First-principles data

With mBEEF, we obtain for Al<sub>2</sub>GaP<sub>2</sub>Sb (space group Imm2) a mean electron effective mass of 0.21 electron masses. Calculations on aluminum phosphide (Al<sub>2</sub>P) (space group P-3m1) with WC yield a density of states within about 0.2 eV of the Fermi level of 0.390 states/eV per atom. Calculations on Pt<sub>4</sub>Pd<sub>6</sub>LiNi intermetallic (space group I4/mmm) with MACE-MPA-0 (machine-learned potential) yield a lowest optical phonon at the zone centre (negative if imaginary) of 58.97 cm⁻¹. With r²SCAN, we obtain for Ga3AlSb2As2 (space group Amm2) a formation energy of -0.3 eV per atom. Calculations on Ba3S2Se (space group P-3m1) with rMGGAC yield a hole mass (harmonic mean over directions) of 0.720 m_e. With GGA-PBEsol, we obtain for ScHfAl intermetallic (space group P4/nmm) a resistivity times mean free path, ρλ (in the basal plane) of 17.27 10⁻¹⁶ Ω m², a resistivity times mean free path, ρλ (along c) of 20.90 10⁻¹⁶ Ω m², a Poisson's ratio (Hill average) of 0.366, a longitudinal speed of sound in a polycrystal of 4.091 km/s, a transverse speed of sound in a polycrystal of 1.881 km/s and an elastic Debye temperature of 227.4 K. Calculations on RhNi intermetallic (space group P4/mmm) with vdW-DF2 yield a density of states within about 0.2 eV of the Fermi level of 2.019 states/eV per atom and a mean Fermi velocity of 2.721 10⁵ m/s. With HSE, we obtain for cubic rubidium magnesium trichloride (biaxially strained by +1% in the (110) plane, cell otherwise fixed) a theoretical smallest direct gap of 5.893 eV, an energy relative to the unstrained cell of 1.247 meV/atom and a mean in-plane stress, positive in tension of 0.768 GPa. With PBE0, we obtain for YSbO<sub>3</sub> (space group R3m) a theoretical smallest direct gap of 5.625 eV. Calculations on HfAuAl intermetallic (space group F-43m) (-0.5% biaxial strain parallel to (001)) with r²SCAN yield a density of 11.07 g/cm³, a mean distance to the nearest neighbour of 2.696 Å, a shortest distance from Al to its first shell of neighbours of 2.696 Å, a longest distance from Al to its first shell of neighbours of 2.696 Å and a strain normal to the (001) plane of 0.498 %. Calculations on hafnium nickel stannide (HfNiSn) (space group P6<sub>3</sub>/mmc) with r2SCAN-L yield a density of states within about 0.2 eV of the Fermi level of 0.862 states/eV per atom. Calculations on Hf<sub>4</sub>GeC<sub>2</sub>S (space group P-6m2) with HSE (remark: doubtful: it includes the strain energy of another functional's geometry) yield a formation energy of -1.2 eV per atom. Calculations on V<sub>2</sub>Hf<sub>2</sub>CN<sub>3</sub> (space group Pmm2) with GGA-PBEsol yield a density of states within about 0.2 eV of the Fermi level of 0.550 states/eV per atom and a spin polarisation near the Fermi level of 2.86 %. With GW (G0W0@PBEsol), we obtain for wurtzite cadmium(II) selenide (space group P6<sub>3</sub>mc) (uniaxial strain ∥ [1-100]: +2%, transverse dimensions constant) a theoretical band gap of 1.1 eV. Measurements on unstrained CdSe (hexagonal, P63mc) find a band gap of 1.8 eV. Calculations on La<sub>2</sub>AlCd intermetallic (space group P4/mmm) with HISS yield an elastic Debye temperature of 239.3 K. Calculations on Mg2TeSe (space group P4/nmm) (2 + 2 superlattice) with r²SCAN yield a hole mass (harmonic mean over directions) of 0.518 m_e.